| Compound | Space group | System | Functional | Result |
|---|---|---|---|---|
| K2PtCl6-type MoRb₂Cl₆ | - | - | PET-OMat-S (machine-learned potential) | lowest optical phonon at the zone centre (negative if imaginary) 21.44 cm⁻¹ |
| ZnCd₃S₄ | No. 215 | - | PBEsol | lowest optical phonon at the zone centre (negative if imaginary) 53.31 cm⁻¹ |
| GaAu₄Sb | No. 146 | - | PET-OMat-S (machine-learned potential) | lowest optical phonon at the zone centre (negative if imaginary) -28.10 cm⁻¹ |
| cubic BP | - | -2% strain applied along the [110] axis | PBE | lowest optical phonon at the zone centre (negative if imaginary) 801.5 cm⁻¹ |
| α-cristobalite SiO₂ | - | pressurized to 3 GPa | PET-OMat-S (machine-learned potential) | lowest optical phonon at the zone centre (negative if imaginary) 53.70 cm⁻¹ |
| Ni₃Co₃Fe₂ | No. 26 | - | MACE-MPA-0 (machine-learned potential) | lowest optical phonon at the zone centre (negative if imaginary) 76.03 cm⁻¹ |
| HfTiSiGeO8 | Imm2 | - | SevenNet-0 (machine-learned potential) | lowest optical phonon at the zone centre (negative if imaginary) 79.58 cm⁻¹ |
| Cu4ICl3 | P-43m | -3% biaxial strain in the (111) plane | MACE-MPA-0 (machine-learned potential) | lowest optical phonon at the zone centre (negative if imaginary) 37.50 cm⁻¹ |
| GaInSeTe | No. 160 | (0001) plane strained biaxially by +2.4% | PET-OMat-S+D3(BJ) (machine-learned potential) | lowest optical phonon at the zone centre (negative if imaginary) 39.26 cm⁻¹ |
| ZrSiC₂ | No. 156 | (0001) plane strained biaxially by +1% | MACE-MPA-0 (machine-learned potential) | lowest optical phonon at the zone centre (negative if imaginary) 28.94 cm⁻¹ |
| Ga₂InScO₆ | No. 164 | - | r2SCAN | lowest optical phonon at the zone centre (negative if imaginary) 100.4 cm⁻¹ |
| Cu₂VGe | No. 123 | - | SevenNet-l3i5 (machine-learned potential) | lowest optical phonon at the zone centre (negative if imaginary) 105.3 cm⁻¹ |
| SnK₄P₂ | No. 166 | - | PBEsol | lowest optical phonon at the zone centre (negative if imaginary) -144.2 cm⁻¹ |
| HfTiCN | No. 123 | - | PBE | lowest optical phonon at the zone centre (negative if imaginary) 218.3 cm⁻¹ |
| PtTe | - | 2D sheet | PBEsol | lowest optical phonon at the zone centre (negative if imaginary) 90.11 cm⁻¹ |
| SnGeSi₄N₈ | No. 6 | - | PET-MAD-S 1.6 (machine-learned potential) | lowest optical phonon at the zone centre (negative if imaginary) 84.83 cm⁻¹ |
| TiHfSi₂N₄O₂ | No. 1 | - | SevenNet-l3i5+D3(BJ) (machine-learned potential) | lowest optical phonon at the zone centre (negative if imaginary) 123.7 cm⁻¹ |
| gamma-InSe | R3m | - | LDA | lowest optical phonon at the zone centre (negative if imaginary) 39.29 cm⁻¹ |
| Hg₂SSe | No. 156 | (0001) plane strained biaxially by -1% | Stillinger-Weber (force field) | lowest optical phonon at the zone centre (negative if imaginary) 49.93 cm⁻¹ |
| BAs | - | sheet | PBE | lowest optical phonon at the zone centre (negative if imaginary) 194.6 cm⁻¹ |
| TiHfO₄ | No. 119 | -1% strain applied along the [001] axis | PBEsol | lowest optical phonon at the zone centre (negative if imaginary) -112.2 cm⁻¹ |
| Sb2SeTe2 | - | sheet, -3% biaxial strain in its plane | PBEsol | lowest optical phonon at the zone centre (negative if imaginary) 51.62 cm⁻¹ |
| ZnMgO₂ | No. 160 | (0001) plane strained biaxially by -1.2% | r2SCAN+D3(BJ)-ATM | lowest optical phonon at the zone centre (negative if imaginary) 115.0 cm⁻¹; mean electronic relative permittivity 3.450; long-wavelength refractive index (mean over directions) 1.857; birefringence (extraordinary less ordinary index) -0.022 |
| beta-Si₃N₄ | No. 176 | pressurized to 5 GPa | PBEsol | lowest optical phonon at the zone centre (negative if imaginary) 169.9 cm⁻¹ |